AgCdInSe3 [Cm] by Boltzmann equation in r2SCAN+rVV10 => proportion of κ_lat due to interband phonon tunnelling at 300 K (r2SCAN with vdW interactions) 12.79 %, κ_ph anisotropy ratio (max/min, 300 K, r2SCAN-BTE) 1.61, κ_lat along the lowest-conductivity axis (T = 300 K, BTE, r²SCAN) 0.63 W/m·K, average frequency-normalised phonon broadening at 300 K from r2SCAN including dispersion interactions 5.3 %, directionally averaged lattice thermal conductivity κ_L at 300 K from the r2SCAN phonon BTE 0.78 W/m·K
MgCd2Se3 [Imm2] by Boltzmann equation in r2SCAN+rVV10 => proportion of κ_lat due to interband phonon tunnelling at 300 K (r2SCAN with vdW interactions) 1.63 %, κ_ph anisotropy ratio (max/min, 300 K, r2SCAN-BTE) 1.33, κ_lat along the lowest-conductivity axis (T = 300 K, BTE, r²SCAN) 4.22 W/m·K, average frequency-normalised phonon broadening at 300 K from r2SCAN including dispersion interactions 1.8 %, directionally averaged lattice thermal conductivity κ_L at 300 K from the r2SCAN phonon BTE 4.93 W/m·K
GeRb2S3 [C2/m] by Boltzmann equation in r2SCAN+rVV10 => proportion of κ_lat due to interband phonon tunnelling at 300 K (r2SCAN with vdW interactions) 21.57 %, κ_ph anisotropy ratio (max/min, 300 K, r2SCAN-BTE) 1.68, κ_lat along the lowest-conductivity axis (T = 300 K, BTE, r²SCAN) 0.52 W/m·K, average frequency-normalised phonon broadening at 300 K from r2SCAN including dispersion interactions 6.0 %, directionally averaged lattice thermal conductivity κ_L at 300 K from the r2SCAN phonon BTE 0.70 W/m·K
Cu2HgSSe3Si [Cm] by Boltzmann equation in r2SCAN+rVV10 => proportion of κ_lat due to interband phonon tunnelling at 300 K (r2SCAN with vdW interactions) 8.44 %, κ_ph anisotropy ratio (max/min, 300 K, r2SCAN-BTE) 1.47, κ_lat along the lowest-conductivity axis (T = 300 K, BTE, r²SCAN) 0.96 W/m·K, average frequency-normalised phonon broadening at 300 K from r2SCAN including dispersion interactions 4.0 %, directionally averaged lattice thermal conductivity κ_L at 300 K from the r2SCAN phonon BTE 1.24 W/m·K
potassium zinc telluride (K2ZnTe2) [Ibam] by Boltzmann equation in r2SCAN+rVV10 => proportion of κ_lat due to interband phonon tunnelling at 300 K (r2SCAN with vdW interactions) 8.20 %, κ_ph anisotropy ratio (max/min, 300 K, r2SCAN-BTE) 2.14, κ_lat along the lowest-conductivity axis (T = 300 K, BTE, r²SCAN) 0.76 W/m·K, average frequency-normalised phonon broadening at 300 K from r2SCAN including dispersion interactions 3.2 %, directionally averaged lattice thermal conductivity κ_L at 300 K from the r2SCAN phonon BTE 1.11 W/m·K
barium bismuth oxide (Ba4Bi2O) [I4mm] by Boltzmann equation in r2SCAN+rVV10 => proportion of κ_lat due to interband phonon tunnelling at 300 K (r2SCAN with vdW interactions) 7.25 %, κ_ph anisotropy ratio (max/min, 300 K, r2SCAN-BTE) 2.04, κ_lat along the lowest-conductivity axis (T = 300 K, BTE, r²SCAN) 0.79 W/m·K, average frequency-normalised phonon broadening at 300 K from r2SCAN including dispersion interactions 3.4 %, directionally averaged lattice thermal conductivity κ_L at 300 K from the r2SCAN phonon BTE 1.34 W/m·K
AgCuIn2Se2Te2 [C2] by Boltzmann equation in r2SCAN+rVV10 => proportion of κ_lat due to interband phonon tunnelling at 300 K (r2SCAN with vdW interactions) 4.54 %, κ_ph anisotropy ratio (max/min, 300 K, r2SCAN-BTE) 1.28, κ_lat along the lowest-conductivity axis (T = 300 K, BTE, r²SCAN) 1.82 W/m·K, average frequency-normalised phonon broadening at 300 K from r2SCAN including dispersion interactions 3.5 %, directionally averaged lattice thermal conductivity κ_L at 300 K from the r2SCAN phonon BTE 2.08 W/m·K
silver zinc indium sulfide (Ag2ZnIn2S5) [Cm] by Boltzmann equation in r2SCAN+rVV10 => proportion of κ_lat due to interband phonon tunnelling at 300 K (r2SCAN with vdW interactions) 10.5 %, κ_ph anisotropy ratio (max/min, 300 K, r2SCAN-BTE) 2.10, κ_lat along the lowest-conductivity axis (T = 300 K, BTE, r²SCAN) 0.80 W/m·K, average frequency-normalised phonon broadening at 300 K from r2SCAN including dispersion interactions 3.1 %, directionally averaged lattice thermal conductivity κ_L at 300 K from the r2SCAN phonon BTE 1.15 W/m·K
AgAsIn2S2 [I-4m2] by Boltzmann equation in r2SCAN+rVV10 => proportion of κ_lat due to interband phonon tunnelling at 300 K (r2SCAN with vdW interactions) 6.58 %, κ_ph anisotropy ratio (max/min, 300 K, r2SCAN-BTE) 2.70, κ_lat along the lowest-conductivity axis (T = 300 K, BTE, r²SCAN) 0.67 W/m·K, average frequency-normalised phonon broadening at 300 K from r2SCAN including dispersion interactions 3.2 %, directionally averaged lattice thermal conductivity κ_L at 300 K from the r2SCAN phonon BTE 1.42 W/m·K